Simulation summary

With DFT (r2SCAN), we obtain for an O atom (bonded to 1 Ga and 2 Zn; 3.11 Å from the defect) at an O vacancy holding one H (charge +1; as H on metal; the missing O was bonded to 1 In and 2 Zn; nearest metals Zn at 1.5 Å, Zn at 1.6 Å, In at 2.5 Å, Ga at 2.9 Å and Zn at 3.4 Å) in low-density non-crystalline InGaZnO₄ (mass density 5.53 g/cm³) (remark: not checked against measurements; a learned potential made the glass; without the cell's charged background, about 0.2 eV higher per unit of positive charge; with the core hole its sign may differ) an O 1s binding energy shift without final-state effects, relative to the O average in the defect-free film of -0.64 eV and an O 1s binding energy shift in the initial-state approximation, relative to the same atom without the defect of -0.13 eV.